At the v2-sregTM level, Ag₂Al₅Ca₂Ga (Amm2, orthorhombic) shows a DOS near E_F (about ±0.4 eV) of 0.344 states/eV per atom.
At the HSE06 level, Nb₆Zn₇ (R-3m, rhombohedral) shows a DOS near E_F (about ±0.4 eV) of 0.438 states/eV per atom.